CaAg5In intermetallic (space group #119), He_i^× defect, supercell size: 28 atoms, reference: pure elements
functional: GGA-PBEsol
defect formation energy: 1.70 eV

Fe2Cu4Al5In3 intermetallic (space group #5)
functional: r²SCAN
DOS within ~0.4 eV of EF: 0.304 states/eV per atom
spin polarization near EF: -31.04 %
max. atomic spin moment ms: 1.895 μ_B

Mg3PdGa2Al3 intermetallic (space group #189), (10-10) surface plane, 17.8-Å-thick slab
functional: GGA-PBEsol
electron work function: 4.01 eV

cobalt zirconium germanide Co2ZrGe2 (space group #69)
functional: GGA-PBEsol
volume per atom: 14.2 Å³/atom

beta1-Cu3Al (space group Fm-3m), Zr substituting for Al, 1 in 8
functional: r²SCAN
lattice constant a: 5.830 Å
average distance from the dopant site to its 8 nearest neighbors: 2.644 Å
change in average atomic volume: 2.443 %

stannite Cu2CdSnS4 (space group I-42m), Pt substituting for Sn, 1 in 5
functional: r²SCAN
lattice constant a: 5.516 Å
c-axis length: 10.99 Å
average distance from the dopant site to its 4 nearest neighbors: 2.332 Å
change in average atomic volume: -1.421 %

HfTaN (space group P4/nmm), (100) surface, 4.9 Å film
functional: r²SCAN
mean NN distance: 2.107 Å
z_max − z_min of the slab's atomic positions: 3.306 Å
separation of the closest pair of atoms: 1.999 Å

zinc vanadium oxide ZnVO3 (space group #62), (001) surface plane, 5.0-Å-thick slab
functional: HSE
max. atomic spin moment ms: 0.792 μ_B

Nb6PtAg intermetallic (space group #200), Au_Ag defect, 1 out of 4
functional: PET-OMAD-S (machine-learned potential)
substitution energy: -1.25 eV

Mg4PtCu (space group I422), (100) surface, 6.4 Å film
functional: HSE12s
remark: doubtful: it includes the strain energy of another functional's geometry
surface energy σ: 1.11 J/m^2

Mg2La3Ag intermetallic (space group #123)
functional: GGA-PBEsol
bulk modulus K: 42 GPa

Hg3Zn2Te5 (space group F222), As substituting for Te (site 2 of 3), 1 in 15
functional: GGA-PBEsol
substitution energy: 0.89 eV